We ran G0W0@ωB97X-D3(BJ)//ωB97X-D3(BJ) on gaseous SiFClBrI (name: bromochlorofluoroiodosilane) (remark: not checked against measurements) and found that its electron binding energy of occupied level 10, numbered downward from the highest with degenerate levels taken together is 22.0 eV, its electron binding energy of occupied level 11, numbered downward from the highest with degenerate levels taken together is 25.0 eV, its electron binding energy of occupied level 12, numbered downward from the highest with degenerate levels taken together is 26.3 eV and its electron binding energy of occupied level 13, numbered downward from the highest with degenerate levels taken together is 38.0 eV. When gaseous C3F6 (name: hexafluoropropene) is calculated with G0W0@ωB97X-D3(BJ)//ωB97X-D3(BJ) (remark: not checked against measurements), the electron binding energy of occupied level 10, numbered downward from the highest with degenerate levels taken together is 20.7 eV, the electron binding energy of occupied level 11, numbered downward from the highest with degenerate levels taken together is 21.2 eV, the electron binding energy of occupied level 12, numbered downward from the highest with degenerate levels taken together is 21.5 eV, the electron binding energy of occupied level 13, numbered downward from the highest with degenerate levels taken together is 22.7 eV, the electron binding energy of occupied level 14, numbered downward from the highest with degenerate levels taken together is 24.6 eV and the electron binding energy of occupied level 15, numbered downward from the highest with degenerate levels taken together is 27.1 eV. When gaseous GeCl2(NH3) (name: amminedichlorogermanium) is calculated with G0W0@ωB97X-D3(BJ)//ωB97X-D3(BJ) (remark: not checked against measurements), the electron binding energy of occupied level 10, numbered downward from the highest with degenerate levels taken together is 23.7 eV, the electron binding energy of occupied level 11, numbered downward from the highest with degenerate levels taken together is 24.4 eV and the electron binding energy of occupied level 12, numbered downward from the highest with degenerate levels taken together is 29.9 eV. When gaseous SiF(OMe) (name: fluoro(methoxo)silicon) is calculated with G0W0@ωB97X-D3(BJ)//ωB97X-D3(BJ) (remark: not checked against measurements), the electron binding energy of occupied level 10, numbered downward from the highest with degenerate levels taken together is 23.2 eV, the electron binding energy of occupied level 11, numbered downward from the highest with degenerate levels taken together is 31.7 eV and the electron binding energy of occupied level 12, numbered downward from the highest with degenerate levels taken together is 36.8 eV. When gaseous GeMe3(SiMe3) (name: trimethyl(trimethylsilyl)germane) is calculated with G0W0@ωB97X-D3(BJ)//ωB97X-D3(BJ) (remark: not checked against measurements), the electron binding energy of occupied level 10, numbered downward from the highest with degenerate levels taken together is 21.9 eV and the electron binding energy of occupied level 11, numbered downward from the highest with degenerate levels taken together is 22.7 eV.